Calculated properties

Calculations on a pair of substitutional vanadium (replacing copper) and interstitial carbon atoms in Cu (copper) (space group Fm-3m) (108-site supercell, pair separation 4.06 Å, 1 common host neighbor, C coordinated by 6 Cu) with r2SCAN yield a magnetic moment on the V atom of 2.04 Bohr magnetons and a magnetic moment on the C atom of 0.00 Bohr magnetons. Calculations on vanadium diffusion via vacancies in Ti₂AlN (space group P6₃/mmc) (replacing aluminum, with an aluminum-site vacancy as its partner) with r2SCAN yield a local magnetic moment on V in the transition state of 1.99 Bohr magnetons, a relaxation volume at the saddle point of 2.3 Å^3, a minimum V-Ti distance at the transition state of 2.80 Å and a minimum V-Al distance at the transition state of 2.89 Å. Calculations on vanadium on the titanium site in TiN (titanium mononitride) (space group Fm-3m) with optB86b-vdW on r2SCAN geometries yield a magnetic moment on the V atom of 0 Bohr magnetons. Calculations on V migration by the vacancy mechanism in Ti2N (space group P42/mnm) (on Ti's site, paired with a vacancy of Ti) with r2SCAN yield a magnetic moment of V in the lowest-energy state of 0 Bohr magnetons, a relaxation volume Ω_rel of the lowest-energy state of -5.8 Å^3 and a shortest V-N distance in the lowest-energy state of 2.02 Å.